{"compound": "Ba4MgAg2", "space_group": "P63/mmc, No. 194", "system": "Au substitutional on Ag, substitution level 1/12", "method": "BEEF-vdW", "density of states N(E) averaged over approximately E_F ± 0.4 eV [states/eV per atom]": 0.981}
{"compound": "Ti4RuPd", "space_group": "P4/mmm, No. 123", "method": "PBEsol", "density of states N(E) averaged over approximately E_F ± 0.2 eV [states/eV per atom]": 0.673, "G_VRH [GPa]": 81.96, "E_VRH [GPa]": 211.3, "elastic constant C11 [GPa]": 291.1, "elastic constant C12 [GPa]": 104.7, "elastic constant C13 [GPa]": 123.8}
{"compound": "Ba2ZnGa4Si3", "space_group": "P-4m2, No. 115", "system": "neutral missing Si atom (4-fold site), periodic cell with 30 atoms", "method": "r2SCAN", "average outward breathing displacement of the defect's nearest neighbours [Å]": 0.099, "maximum host-atom displacement [Å]": 0.134}
{"compound": "TbAgTe2", "space_group": "P-421m, No. 113", "system": "(100) surface plane, 3.5 Å slab", "method": "PBEsol", "remark": "not the ground state", "average nearest-neighbor distance [Å]": 2.719, "distance between the top and bottom atomic planes of the slab [Å]": 2.942, "minimum interatomic distance [Å]": 2.598}
{"compound": "ZnBr2", "space_group": "I-42d, No. 122", "method": "LDA", "calculated minimum direct band gap [eV]": 3.047}
{"compound": "Nb8V2Mo", "space_group": "C2/m", "system": "(110) surface, 8.7 Å film", "method": "PBEsol", "WF [eV]": 3.97}
{"compound": "In3Ga2Te3Se2", "space_group": "I4/mmm, No. 139", "system": "(100) surface plane, 6.2 Å slab", "method": "PBEsol", "WF [eV]": 4.55}
{"compound": "BaCa2Br6", "space_group": "P-31m, No. 162", "system": "(11-20) surface plane, 3.7 Å slab", "method": "HSE06", "average nearest-neighbor distance [Å]": 2.853, "distance between the top and bottom atomic planes of the slab [Å]": 3.245, "minimum interatomic distance [Å]": 2.810}
{"compound": "Y2CuAl3", "space_group": "P3m1, No. 156", "method": "PBEsol", "cell volume per atom [A^3/atom]": 20.0}
{"compound": "IrPS3Se", "space_group": "C2/m, No. 12", "system": "freestanding sheet, 2 layers thick", "method": "rVV10", "calculated E_gap [eV]": 1.30}
{"compound": "MnRuCoGa", "space_group": "F-43m, No. 216", "system": "neutral Ru-on-Co antisite, 32 atoms per supercell, pure elements as reference", "method": "PBEsol", "formation energy [eV]": -0.17}
{"compound": "Y8As4PSe3", "space_group": "R-3m, No. 166", "system": "neutral missing As atom (site 2 of 2), 32 atoms per supercell, pure elements as reference", "method": "r2SCAN", "formation energy [eV]": 4.37}
{"compound": "wolframite-type MgMoO4", "space_group": "P2/c, No. 13", "system": "(010) surface plane, 17.1 Å slab", "method": "r²SCAN+D3(BJ)-ATM", "γ_surf [J/m2]": 0.72}
{"compound": "chalcopyrite CdSiP2", "system": "Mg substitutional on Cd, substitution level 1/8", "method": "PBEsol", "calculated width of the largest electronic gap close to E_F [eV]": 1.228, "calculated gap between the highest occupied and lowest unoccupied levels [eV]": 1.228, "observed": "CdSiP2 (chalcopyrite, I-42d): band gap 2.21 eV (300 K, pseudodirect, undoped)"}
{"compound": "Ti2NbSi6", "space_group": "C222, No. 21", "system": "As substitutional on Si (14-fold site), substitution level 1/24", "method": "r2SCAN", "density of states N(E) averaged over approximately E_F ± 0.4 eV [states/eV per atom]": 0.287}
{"compound": "Cr4AgZnS8", "space_group": "I-4m2, No. 119", "method": "r2SCAN", "density of states N(E) averaged over approximately E_F ± 0.4 eV [states/eV per atom]": 0.311, "spin polarization near the Fermi level [%]": 74.50, "highest spin magnetic moment among all atomic sites [Bohr magnetons]": 2.966}
{"compound": "YMn2Ga4", "space_group": "I4/mmm, No. 139", "system": "(101) surface plane, 4.0 Å slab", "method": "r2SCAN", "density of states N(E) averaged over approximately E_F ± 0.2 eV [states/eV per atom]": 0.523, "spin polarization near the Fermi level [%]": 16.54, "highest spin magnetic moment among all atomic sites [Bohr magnetons]": 4.238}
{"compound": "La2WO6", "space_group": "P21/c, No. 14", "system": "neutral missing La atom, periodic cell with 36 atoms", "method": "PBEsol", "remark": "doubtful", "calculated width of the largest electronic gap close to E_F [eV]": 2.540}
{"compound": "Zr5GaCd2", "space_group": "I4/mcm, No. 140", "method": "PBEsol", "density of states N(E) averaged over approximately E_F ± 0.4 eV [states/eV per atom]": 1.204}
{"compound": "TiIrCoSi", "space_group": "F-43m", "system": "(110) surface, 10.4 Å film", "method": "r2SCAN", "remark": "not the ground state", "WF [eV]": 4.51}
{"compound": "Ba2AuCuAs2", "space_group": "P-6m2, No. 187", "system": "(11-20) surface plane, 4.4 Å slab", "method": "HSE06", "valence band maximum below the vacuum level [eV]": 3.39}
{"compound": "ordered SrMg0.5Zn0.5", "space_group": "P4/mmm, No. 123", "system": "Li substitutional on Zn, 10% Li substitution", "method": "LDA", "density of states N(E) averaged over approximately E_F ± 0.4 eV [states/eV per atom]": 0.815}
{"compound": "GeSi5", "space_group": "P21/m", "system": "(010) surface, 5.8 Å film, hydrogen-capped", "method": "PBEsol", "γ (relative to bulk and molecular H2) [J/m2]": 0.190}
{"compound": "ordered Mg0.25Cd0.75Te", "space_group": "I-42m, No. 121", "system": "neutral missing Te atom, 32 atoms per supercell, pure elements as reference", "method": "r²SCAN+rVV10", "remark": "doubtful: it includes the strain energy of another functional's geometry", "formation energy [eV]": 3.20}
{"compound": "tetragonal zircon BiVO4", "space_group": "I41/amd", "method": "r2SCAN", "G_VRH [GPa]": 37.67, "E_VRH [GPa]": 102.7, "elastic constant C11 [GPa]": 208.8, "elastic constant C12 [GPa]": 46.97, "elastic constant C13 [GPa]": 90.94, "elastic constant C33 [GPa]": 286.8}
{"compound": "InGa3TeSe2S", "space_group": "Pm, No. 6", "method": "PET-OMAD-S+D3(BJ) (machine-learned potential)", "G_VRH [GPa]": 18.30, "E_VRH [GPa]": 46.46, "largest normal-mode wavenumber at the simulation cell's Brillouin-zone center [cm^-1]": 317.3, "alloy formation enthalpy from the Pm parent compounds In4TeSe2S and Ga4TeSe2S [meV per atom]": 24.54, "ν_VRH": 0.270}
{"compound": "alpha-SrCN2", "space_group": "Pnma, No. 62", "system": "Pb substitutional on Sr, substitution level 1/8", "method": "HSE06", "energy of substitution [eV]": 4.17}
{"compound": "Y3Sb2S", "space_group": "P-3m1", "system": "(10-10) surface, 7.2 Å film", "method": "PBEsol", "density of states N(E) averaged over approximately E_F ± 0.2 eV [states/eV per atom]": 0.741}
{"compound": "SrAu2Zn2", "space_group": "P4/nmm, No. 129", "system": "(100) surface plane, 6.8 Å slab", "method": "GAM", "remark": "doubtful: it includes the strain energy of another functional's geometry", "γ_surf [J/m2]": 0.47}
{"compound": "ordered La4Ge2.5Sn0.5", "space_group": "I-4, No. 82", "system": "neutral missing La atom (3-fold site), periodic cell with 28 atoms", "method": "r2SCAN", "density of states N(E) averaged over approximately E_F ± 0.4 eV [states/eV per atom]": 0.629}
{"compound": "RuPSe", "space_group": "P21/c", "system": "(010) surface, 5.9 Å film", "method": "HSE06", "calculated minimum direct band gap [eV]": 0.923}
{"compound": "TaCo2Al5", "space_group": "P2/m, No. 10", "method": "r2SCAN", "lattice parameter a [Å]": 4.529, "lattice parameter b [Å]": 5.582, "unit-cell edge length c [Å]": 4.639, "density [g/cm³]": 6.440, "average nearest-neighbor distance [Å]": 2.653, "mean Ta–neighbor distance (12 nearest neighbors) [Å]": 2.706}